MACE-MPA-0 (machine-learned potential) run on Pt2Co21B6 (Fm-3m, #225) finished: volume = 10.1 A^3/atom
MACE-MPA-0 (machine-learned potential) run on PbSrTi2O6 (P4mm, #99) finished: volume = 12.6 A^3/atom